Be2Cd4SeTe5 (P3m1); DFT-PBEsol; electron effective mass m* 0.10 m_e
GeF4 (I-43m); vdW-DF-cx; min. optical phonon freq. at Γ (imag. as negative) 112.4 cm-1
Cs2SCl6 (Fm-3m); PET-OMAD-S (machine-learned potential); incompressibility 12 GPa
NaLi2Zr3Rh3Sn3 (Imm2), at 9 GPa; DFT-PBEsol; atomic volume 15.8 Å³ per atom